orthorhombic TiCoNi2Si2 [Pmc21]
functional: LDA
remark: doubtful: the average over energy may be far from the value at the Fermi level itself, and can even change the other way
electronic DOS in a window of about ±0.4 eV centered on the Fermi energy: 0.783 states/eV per atom

YSc2Al3N6 [Cm]
functional: HSE06
computed maximum gap around the Fermi energy: 2.077 eV
computed HOMO-LUMO energy gap ΔEHL: 2.077 eV

Cd2SSe [P-4m2], neutral Se vacancy, 32-atom cell, from the pure elements
functional: PET-OMat-S (machine-learned potential)
defect formation energy: 2.65 eV

monoclinic OsRuAl4 [C2/m], neutral Ru antisite on the Os site, supercell size: 36 atoms
functional: PBEsol
computed HOMO-LUMO energy gap ΔEHL: 0.000 eV

Na2HF [P4/mmm]
functional: PW91
shear modulus (VRH average): 24.44 GPa
E_VRH: 59.27 GPa
mixing energy relative to NaF and NaH in the Fm-3m structure: 6.416 meV per atom
Poisson's ratio (Voigt–Reuss–Hill average): 0.213
polycrystalline P-wave velocity: 5.698 km/s
vt (polycrystal): 3.442 km/s

(0 1 0)-oriented monoclinic ordered CsK0.5Rb0.5S3 surface [Cm], film 7.6 angstroms in thickness
functional: vdW-DF-cx
computed bandgap energy: 1.76 eV

(10-11)-oriented rhombohedral IrPd surface [R-3m], film 9.5 angstroms in thickness
functional: PET-OMat-S (machine-learned potential)
E_surf: 1.84 J m⁻²

Ga6Se3TeS2, sheet
functional: PW91
remark: doubtful
IP: 5.75 eV